Calculations on sphalerite (ZnS) with DFT-r2SCAN (remark: signs depend on the cell's orientation) yield an e14 component of the piezoelectric stress tensor of 0.13 C/m2. Experiment gives it a piezoelectric coefficient e14 of 0.147 C/m² (zincblende).
With r2SCAN and HSE06, we obtain for GdPtSb in F-43m (remark: signs depend on the cell's orientation) an e14 component of the piezoelectric stress tensor of 0.30 C/m2.
Calculations on CNAS (Ca3Al3NbSi2O14) with DFT-r2SCAN (remark: signs depend on the cell's orientation) yield an e11 component of the piezoelectric stress tensor of -0.32 C/m2 and an e14 component of the piezoelectric stress tensor of 0.39 C/m2.
With r2SCAN+rVV10 and r2SCAN, we obtain for Al5Sb3Se3 in Pmm2 (remark: signs depend on the cell's orientation) an e15 component of the piezoelectric stress tensor of -0.17 C/m2, an e24 component of the piezoelectric stress tensor of -0.15 C/m2, an e31 component of the piezoelectric stress tensor of -0.09 C/m2, an e32 component of the piezoelectric stress tensor of 0.01 C/m2 and an e33 component of the piezoelectric stress tensor of -0.01 C/m2.
With DFT-r2SCAN, we obtain for Cd4Al6O12Te in No. 217 (remark: signs depend on the cell's orientation) an e14 component of the piezoelectric stress tensor of 0.21 C/m2.
Calculations on MgInGaSe4 in No. 82 with r2SCAN+rVV10 and r2SCAN (remark: signs depend on the cell's orientation) yield an e14 component of the piezoelectric stress tensor of 0.16 C/m2, an e15 component of the piezoelectric stress tensor of 0.02 C/m2, an e31 component of the piezoelectric stress tensor of -0.02 C/m2 and an e36 component of the piezoelectric stress tensor of 0.23 C/m2.
Calculations on Ta2O5 in No. 8 with DFT-r2SCAN (remark: signs depend on the cell's orientation) yield an e31 component of the piezoelectric stress tensor of -0.42 C/m2, an e32 component of the piezoelectric stress tensor of 1.01 C/m2, an e33 component of the piezoelectric stress tensor of -1.30 C/m2 and an e35 component of the piezoelectric stress tensor of 0.33 C/m2.
With r2SCAN+rVV10 and r2SCAN, we obtain for InSnF3 in No. 8 (remark: signs depend on the cell's orientation) an e31 component of the piezoelectric stress tensor of -0.16 C/m2, an e32 component of the piezoelectric stress tensor of 0.06 C/m2, an e33 component of the piezoelectric stress tensor of 0.31 C/m2 and an e35 component of the piezoelectric stress tensor of -0.56 C/m2.
With r2SCAN+U and HSE06, we obtain for Mn2GaCrO6 in No. 1 (remark: signs depend on the cell's orientation) an e11 component of the piezoelectric stress tensor of 0.01 C/m2, an e12 component of the piezoelectric stress tensor of -0.24 C/m2, an e13 component of the piezoelectric stress tensor of -0.06 C/m2, an e14 component of the piezoelectric stress tensor of 0.13 C/m2, an e15 component of the piezoelectric stress tensor of -0.33 C/m2 and an e16 component of the piezoelectric stress tensor of 0.04 C/m2.
With r2SCAN+rVV10 and r2SCAN, we obtain for CuAu-ordered CuInTe2 in No. 115 (remark: signs depend on the cell's orientation) an e15 component of the piezoelectric stress tensor of -0.05 C/m2 and an e31 component of the piezoelectric stress tensor of -0.03 C/m2.
Calculations on Ag2GeS3 in No. 36 with DFT-r2SCAN (remark: signs depend on the cell's orientation) yield an e15 component of the piezoelectric stress tensor of -0.20 C/m2, an e24 component of the piezoelectric stress tensor of -0.17 C/m2, an e31 component of the piezoelectric stress tensor of -0.21 C/m2, an e32 component of the piezoelectric stress tensor of -0.20 C/m2 and an e33 component of the piezoelectric stress tensor of 0.08 C/m2.
Calculations on BiTiNbO6 in No. 1 with DFT-r2SCAN (remark: signs depend on the cell's orientation) yield an e21 component of the piezoelectric stress tensor of 0.19 C/m2, an e22 component of the piezoelectric stress tensor of 1.06 C/m2, an e23 component of the piezoelectric stress tensor of 0.24 C/m2, an e24 component of the piezoelectric stress tensor of -0.55 C/m2, an e25 component of the piezoelectric stress tensor of 0.18 C/m2 and an e26 component of the piezoelectric stress tensor of -0.09 C/m2.
With DFT-r2SCAN, we obtain for Cu3VTe3Se in No. 160 (remark: signs depend on the cell's orientation) an e15 component of the piezoelectric stress tensor of 0.11 C/m2, an e22 component of the piezoelectric stress tensor of 0.09 C/m2, an e31 component of the piezoelectric stress tensor of 0.05 C/m2 and an e33 component of the piezoelectric stress tensor of -0.21 C/m2.
Calculations on BaAg2SiSe4 in I222 with r2SCAN+rVV10 and r2SCAN (remark: signs depend on the cell's orientation) yield an e14 component of the piezoelectric stress tensor of -0.01 C/m2, an e25 component of the piezoelectric stress tensor of 0.14 C/m2 and an e36 component of the piezoelectric stress tensor of 0.03 C/m2.
Calculations on CaAg2TiS4 in No. 121 with DFT-r2SCAN (remark: signs depend on the cell's orientation) yield an e14 component of the piezoelectric stress tensor of -0.16 C/m2 and an e36 component of the piezoelectric stress tensor of -0.78 C/m2.
Calculations on ordered CdSe0.25S0.75 in No. 31 with r2SCAN+rVV10 and r2SCAN (remark: signs depend on the cell's orientation) yield an e15 component of the piezoelectric stress tensor of 0.20 C/m2, an e24 component of the piezoelectric stress tensor of 0.20 C/m2, an e31 component of the piezoelectric stress tensor of 0.24 C/m2, an e32 component of the piezoelectric stress tensor of 0.25 C/m2 and an e33 component of the piezoelectric stress tensor of -0.45 C/m2.